Calculated properties

crystal & case & method & remark & net spin moment (charge state +3) [μB] & shortest distance across the vacancy, Ga-Ga (charge state +3) [Å] \\
\hline
V_As defect in the vicinity of the interface between Al2O3 and the Ga-terminated (001) surface of GaAs & d = 7.6 Å from interface 1 on the GaAs side, upper GaAs (001) face with cation termination contacting Al2O3, 4×Ga coordination & HSE06 & one site in one model & 0.00 & 4.82 \\